1. YNi2Ga5 (Immm, orthorhombic), (1 0 3) facet, no spin: PBEsol work function φ 4.34 eV
2. Pr4SnTe3 (I4/mmm, tetragonal), (1 0 0) facet: r2SCAN work function φ 3.08 eV
3. Th5GeAs4 (Immm, orthorhombic), (1 0 3) facet: r2SCAN work function φ 3.05 eV
4. LaNi4Pt (Cmmm), (201) surface: r2SCAN work function φ 3.90 eV